Simulation summary

## the gas-phase reaction FeI3 → FeI2 + I
a collision-limit estimate on r²SCAN-D4//PBE0-D3(BJ) results
remark: not checked against measurements
log10 k∞ (s⁻¹), upper bound, 200 °C: -4.8
log10 k∞ (s⁻¹), upper bound, 300 °C: -1.2
log10 k∞ (s⁻¹), upper bound, 400 °C: 1.3

## indium gallium zinc oxide in R3m, No. 160, iridium-for-gallium substitution
HSE results
distance between Ir and its nearest neighbor O in the 0 charge state: 2.01 Å
magnitude of the Ir displacement from its lattice site for defect charge 0: 0.07 Å
distance between Ir and its nearest neighbor O in the -1 charge state: 1.95 Å
magnitude of the Ir displacement from its lattice site for defect charge -1: 0.55 Å

## gaseous Si(OtBu)4
PBE0-D3(BJ) results
dipole moment: 0.00 D
HOMO energy level: -7.63 eV
calculated E_LUMO − E_HOMO: 7.39 eV
vibrational zero-point energy: 1333.4 kJ/mol
entropy at 298 K and standard pressure: 717 J/(mol K)
calculated harmonic wavenumber of the strongest IR absorption band: 1093 1/cm

## otherwise clean Si(001)-2×1, band of the wag of SiH2 bonded to Ge and Si (one mode per cell) at the reacting site before the step SiH2* → SiH* + H* (bridging neighbouring atoms of two dimers in one row (Si and Ge)), 2.4 nm² cell
r²SCAN+rVV10 results
harmonic vibrational frequency: 646 1/cm
harmonic frequency with H replaced by D: 485 1/cm

## indium(III) phosphide in F-43m, No. 216, under uniaxial tension along [100], all other stress components relaxed
GGA-PBEsol results
remark: not checked against measurements
nominal tensile strain at the stress maximum: 32.5 %

## amorphous In-Ga-Zn oxide (In:Ga:Zn = 5:1:6), O atom (bonded to 2 In and 2 Zn; 2.75 Å from the defect) at interstitial H (charge -1; as a hydroxyl; nearest metals In at 2.6 Å, In at 2.7 Å, In at 2.7 Å, Zn at 2.8 Å and Ga at 2.9 Å)
r²SCAN results
remark: such values missed their lab check; a learned potential made the glass; metals trap two of the electrons, and in HSE06 such forms are almost never as stable as charge +1; includes a lasting rearrangement of the glass
¹⁷O NMR quadrupolar coupling parameter C_Q: 1.85 MHz
quadrupolar asymmetry: 0.77

## NH₂/NH-terminated amorphous Si₃N₄ (4.3 NH₂/nm², 4.3 NH/nm²), reaction [C5H7O2]* + Ru(tmm)(CO)3 → [C5H7O2]Ru(tmm)(CO)2* + CO (Ru(tmm)(CO)3 = tricarbonyl(trimethylenemethane)ruthenium) at a full inhibitor layer of acetylacetone (enol) (bound by Hacac + NH2* → C5H7O2* + NH3; 3.4 per nm²), less one molecule per cell,, lateral cell area 1.16 nm², under 10 Pa of gas
transition-state theory on rev-vdW-DF2//r²SCAN+rVV10 results
remark: not checked against measurements; an unconfirmed saddle; its edge-sharing tetrahedra may be unusually reactive; one patch of a glass that a learned potential made; the slab has a lower form; with estimated vibrations
log10 of the net rate per site in s⁻¹ at 150 °C, for this reaction in the absence of competing ones: -15.9
log10 of the net rate per site in s⁻¹ at 250 °C, for this reaction in the absence of competing ones: -12.9
log10 of the net rate per site in s⁻¹ at 350 °C, for this reaction in the absence of competing ones: -10.8

## perovskite modification of SrTiO₃, (111) film clamped to the lattice of BaSnO3, space group Cc, pseudocubic axes a ≤ b ≤ c, single domain at 0 K and fixed strain
DFT-LDA results
remark: the same calculation in r2SCAN+rVV10 missed its lab check; the cell is polar, so this may be a frozen ferroelectric's response; r2SCAN+rVV10 missed a lab check of how strain shifts anatase's soft mode; omits the quantum motion that keeps real SrTiO3 non-polar
out-of-plane induced polarization at 1 MV/cm (softer sense): 3.14 μC cm⁻²
energy density ∫E dP on charging to 1 MV/cm in the softer of the two out-of-plane directions: 1.57 J/cm³

## filled skutterudite LaOs₄P₁₂ in Im-3, No. 204, r2SCAN-relaxed structure
LAK results
average Fermi velocity: 2.63 ×10⁵ m/s

## 4H-SiC(0001), with one OH on each top Si atom, surface O atom (bonded to H and Si, and to Mo of the adsorbate; donating an H bond to O; level with the adsorbate-free surface's top heavy atom; one of 2 alike) beside the adsorbed product of the step O-H* + MoO2Cl2 → O-MoO2Cl* + HCl, coverage 1.02 per nm²
r²SCAN+rVV10 results
remark: an idealized termination; the product may have lower forms
length of the O–H bond: 0.97 Å
length of the O–Si bond: 1.68 Å
length of the O-Mo bond to the adsorbed species: 2.51 Å
d(H···O) of the donated H-bond: 2.25 Å

## amorphous Ga-Zn-O with Ga:Zn = 1:1, O atom (bonded to 1 Ga and 2 Zn; 2.93 Å from the defect) at an O vacancy holding two H (charge +2; as one H on metal and a hydroxyl; the missing O was bonded to 2 Ga and 2 Zn; nearest metals Ga at 1.8 Å, Zn at 2.6 Å, Zn at 2.9 Å, Ga at 3.0 Å and Zn at 3.1 Å)
r²SCAN results
remark: such values missed their lab check; a learned potential made the glass
¹⁷O NMR quadrupolar coupling parameter C_Q: 5.23 MHz
quadrupolar asymmetry: 0.26

## gas-phase dissociative ionization e⁻ + BMeCl → BMe⁺ + Cl + 2 e⁻
ωB97M-V//ωB97X-D3(BJ) results
remark: not checked against measurements
minimum energy thermochemically required for the reaction at 0 K: 12.78 eV

## surface reaction AlH(CH₃)₂Br(ads) + ScBr₂(ads) → AlH(CH₃)Br(ads) + Sc(CH₃)Br₂(ads) on Al/Sc-terminated Al₃Sc(111)
rev-vdW-DF2 results
remark: this method puts whole depositions too far uphill
ΔE_rxn (species adsorbed separately): -0.14 eV

## amorphous SiOCN with 11 at.% H (Si₄₀O₄₀N₁₈C₁₀H₁₄ model), one H2O molecule, at one cell's bottleneck, in a ring of 9 Si, 2 C, 2 N and 5 O atoms, centred 2.24 Å from the nearest atom of the undisturbed glass, closest contact O to H 2.26 Å, at the transition state
r²SCAN+rVV10 results
remark: the glass is a bond-switching model; for the intact gas, which may also react with the glass
Bader charge q_mol of the molecule: 0.00 e
internuclear distance of the longest bond in the molecule: 0.969 Å
maximum host-atom displacement: 0.71 Å
glass-network distortion energy ΔE_dist: 0.24 eV

## reduced-density amorphous SiO₂, one CH4 molecule, at the minimum-energy site of one simulation cell, centre 3.45 Å from the closest atom of the guest-free glass, closest contact H···O = 2.72 Å
r²SCAN on r²SCAN+rVV10 geometries results
remark: not checked against measurements; the glass is a bond-switching model
energy of solution from the gas phase (negative if energetically favourable): -0.09 eV

## hydroxylated m-HfO₂(-111) (2.3 terminal and 2.3 bridging OH nm⁻²) after exchange of 4.6 OH nm⁻² for Cl, reaction OH(surface) + HCl(g) → Cl(surface) + H2O(g), 1.31 nm² supercell
rev-vdW-DF2//r²SCAN+rVV10 results
remark: not checked against measurements
mean reaction energy between zero coverage and this coverage: -0.24 eV
incremental reaction energy, averaged from 3.1 per nm² up to this coverage: -0.02 eV

## gas-phase reaction WF6 + SiH4 → WHF5 + SiH3F
PBE0-D3(BJ) results
remark: not checked against measurements
heat of reaction at 298 K (ΔH, negative if exothermic): 45.6 kJ/mol
entropy of reaction, ΔS_rxn (T = 298 K, P = 1 bar): 38 J/(mol K)

## cubic STO, interstitial fluorine, using elemental reference phases for the atomic chemical potentials
HSE results
remark: a lower state may be missing; not checked against measurements
E_form (EF at midgap): -0.74 eV
most stable charge state with the Fermi level at midgap: 1 e
E_f(q = +1, EF = E_VBM): -2.40 eV
E_f(q = -1, EF = E_VBM): 1.85 eV

## rearranged hydroxyl-terminated (OH) hexagonal La₂O₃(0001) slab after HCl adsorption at 6.7 molecules nm⁻², 1.20 nm² supercell
r²SCAN+rVV10 results
remark: a rebuilt layer, which a real surface needn't reach
mean net Bader charge before modification, lifted surface O atoms bonded to 1 added H atoms: -1.38 e
mean Bader charge of lifted surface O bonded to 1 H from the added atoms, after modification: -1.31 e
average length on the unmodified surface of the back bonds to La that stay intact, for surface O later lifted and bonded to 1 added H: 2.411 Å
final mean length of the O–La back bonds that survive modification, for surface O lifted and bonded to 1 added H: 2.556 Å

## Cl→Ni substitution (Cl in place of Ni) at the Σ3 (112)[1-10] symmetric tilt GB in CsCl-structure NiAl, 0.80 nm² per solute atom
r²SCAN results
remark: not checked against measurements
minimum segregation energy over all sites, relative to a substitutional site in bulk NiAl (negative if bound): -0.62 eV

## N vacancy near the interface of Si₃N₄ on polar GaN surfaces, Ga-face (0001) GaN/a-Si₃N₄ interface 1, site 5.5 Å into the Si₃N₄, bonded to 3 Si
HSE results
remark: one site in one model; a metastable level; includes a wider rearrangement of the stack; the defect moves or rebonds away from this site; not converged with the cell's size; this method missed its lab check
energy of the 0/-1 transition level relative to the valence-band edge of GaN: 1.70 eV
trap level (0/-1) below EC of GaN: 1.51 eV
E(0/-1) − EV, with EV of amorphous Si₃N₄: 1.33 eV
trap level (0/-1) below EC of a-Si₃N₄: 3.11 eV

## gaseous NiMe2, name: dimethylnickel
ωB97M-V//ωB97X-D3(BJ) results
remark: not checked against measurements; a ground state's spin is unsure
adiabatic ionization energy: 7.70 eV
adiabatic electron affinity EA_ad: 1.61 eV

## 0.25 ML O(fcc)/Ir(111)-(2×2), Mo atom (in C5MoO5; bonded to 3 C and 2 O, and to 3 Ir of the surface) of reacted Mo(CO)6 (split into C5MoO5 (on Ir and O) and CO (on Ir)), adsorbate coverage of 0.98 per nm²
PBEsol ΔSCF on r²SCAN+rVV10 geometries results
remark: not checked against measurements; other products may be lower; less sure for a transition metal in a compound
Mo 3d5/2 binding energy plus the adsorbate-free surface's work function minus the 3d5/2 binding energy of Mo bonded to 6 C in gaseous molybdenum hexacarbonyl: -0.85 eV

## three-step thermal ALD of Ru (RuCp(CO)2CH3/O₂/NH₃) on the Ru(0001) surface, doses: 10 Pa for 2 s then 100 Pa for 10 s then 100 Pa for 10 s, with 5 s purges
a mean-field microkinetic model on r²SCAN+rVV10//rev-vdW-DF2 (worse than guessing on published processes) results
remark: this model missed its lab check; the model has no sink for the precursor's carbon, so any that stays limits growth; near this end, the cycles swing, perhaps falsely, and their mean is taken
T_min of the ALD window (scan range 50–400 °C): 225 °C

## In-Ta co-doped m-ZrO₂ (P21/c), 6.25 cat% In and 6.25 cat% Ta, unstressed, disorder represented by a single Zr₂₈In₂Ta₂O₆₄ quasirandom cell
r²SCAN+rVV10 results
remark: not checked against measurements
pseudocubic lattice parameter, shortest axis: 5.120 Å
intermediate-length cell edge in the pseudocubic setting: 5.224 Å
max(apc, bpc, cpc): 5.283 Å

## CH₃O adlayer on Al-terminated RuAl(100), supercell area of 1.07 nm²
rev-vdW-DF2 results
surface work function at 0.9 adsorbates/nm²: 3.24 eV
Δq_Bader per adsorbate (mean, negative for electron gain) at 0.9 nm⁻²: -0.95 e
surface work function at 2.8 adsorbates/nm²: 2.98 eV
Δq_Bader per adsorbate (mean, negative for electron gain) at 2.8 nm⁻²: -0.93 e
surface work function at 5.6 adsorbates/nm²: 3.56 eV
Δq_Bader per adsorbate (mean, negative for electron gain) at 5.6 nm⁻²: -0.89 e

## isolated Ag adatom on Co(0001) at an A step (square microfacet)
r²SCAN+rVV10 results
remark: this method missed its lab check on metal adatoms
adsorption energy at the step foot, relative to the free atom (negative = bound): -3.226 eV

## substitutional hydrogen on an oxygen site, H_O, in amorphous indium gallium zinc oxide (In:Ga:Zn = 3:2:1)
HSE06 (relaxed in HSE06) results
remark: a learned potential made the glass; not checked against measurements; in r2SCAN it would probably ionise first at some sites
standard deviation over sites of the lowest single-hop barrier, charge +1, from H on metal to a hydroxyl: 0.47 eV
standard deviation over sites of the lowest single-hop migration barrier for H moving between metal atoms, charge state +1: 0.69 eV

## N in an interstitial site at the coincidence boundary between TiSi₂(001) (C54 phase) and TiN(111) (Ti-terminated), one solute atom per 1.38 nm², matched at 7:19 surface cells, rotated by 4.2°, TiN strained by -3.1% and -3.6%, with a the shortest axis and c the longest
RPBE results
remark: not checked against measurements; an idealized interface, with no sites tried inside the TiN; the host has moments that may be an artifact; the interface was relaxed in a higher electronic state
segregation energy at the most stable site, relative to an interstitial site in bulk TiSi₂ (negative = favourable): -2.25 eV

## OH(ads) on RhAl(110), mixed Al–Rh termination, supercell area of 1.01 nm²
r²SCAN+rVV10//rev-vdW-DF2 results
remark: not checked against measurements; the surface itself rearranges
mean formation energy per adsorbate at 9.9 per nm², against H₂O(g) and H₂(g): -0.77 eV
mean formation energy per adsorbate at 11.9 per nm², against H₂O(g) and H₂(g): -0.77 eV
mean formation energy per adsorbate at 13.8 per nm², against H₂O(g) and H₂(g): -0.76 eV

## surface reaction cyclo[C(CCH₃)CCHCHCH](ads) → cyclo[C(CCH₂)CCHCHCH](ads) + H(ads) on NiSi(111) with mixed Ni/Si termination
optB88-vdW//rev-vdW-DF2 results
remark: the same calculation in rev-vdW-DF2 missed its lab check
reaction barrier measured from the adsorbed reactant: 1.01 eV

## interstitially incorporated Cu in amorphous Sc₂O₃, charge +2 e, most stable site in each amorphous cell, cell-averaged
r²SCAN results
remark: this method missed its lab check; a learned potential made the glass
shortest Cu–X distance (X = any atom): 1.85 Å